formula; system; theory; remark; change in electron barrier height at the top interface relative to the stoichiometric interface [eV]
TiN/Al₀.₆₇Sc₀.₃₃N/TiN stack in short circuit ((0001)-oriented wurtzite film, Ti-terminated (111) electrodes); 8 cation planes thick, ordered alloy with zigzag chains of the rarer cation, rock-salt TiN strained to fit the film, single domain, with Y in place of all the outermost cations at its top interface, polarized away from the top interface; r2SCAN+rVV10; "not checked against measurements; the electrode is strained by up to 5.6%; carriers spilled into the film in r2SCAN+rVV10, so barriers and fields reflect a pinned band edge, not the interface"; -1.49
(111)-oriented polar orthorhombic Hf₀.₅Zr₀.₅O₂ (space group Pca2_1) between short-circuited (0001)-oriented ruthenium electrodes; 6 cation planes thick, ordered alloy, hcp Ru strained to fit the film, abrupt single-domain model, polarization counted from cubic fluorite, with Sc in place of all the outermost cations and 1/2 O removed for each outermost cation at its top interface, polarized away from the top interface; RPBE on r2SCAN+rVV10 geometries; not checked against measurements; 0.35
a shorted capacitor of polar (Pca21) ZrO2 (001) between Ti-ended TiN(111) electrodes; 8 cation planes thick, rock-salt TiN strained to fit the film, abrupt single-domain model, polarization counted from cubic fluorite, with 1 O added for each outermost cation at its top interface, polarized away from the top interface; TASK on r2SCAN+rVV10 geometries; "not checked against measurements; a band edge is near the Fermi level in r2SCAN+rVV10, so carriers may spill into the film in the reference capacitor; electrons in the film probably pin an interface's barrier in the reference capacitor"; 0.59
ferroelectric Pca2_1 Hf₀.₅Zr₀.₅O₂(001) film sandwiched between O-terminated RuO₂(100) electrodes under short-circuit conditions; 8 cation planes thick, ordered alloy, rutile RuO2 strained to fit the film, abrupt single-domain model, polarization counted from cubic fluorite, with 1/2 O removed and 1/2 F added for each outermost cation at its top interface, polarized toward the top interface; TASK on r2SCAN+rVV10 geometries; "not checked against measurements; an electrode reconstructed; sensitive to spin in the reference capacitor; the reference film became distorted at an interface"; 0.06
(001)-oriented polar orthorhombic ZrO₂ (space group Pca2_1) between short-circuited (110)-oriented molybdenum electrodes; 8 cation planes thick, bcc Mo strained to fit the film, abrupt single-domain model, polarization counted from cubic fluorite, with 1/2 H added for each outermost cation at its top interface, polarized toward the top interface; RPBE on r2SCAN+rVV10 geometries; not checked against measurements; -0.05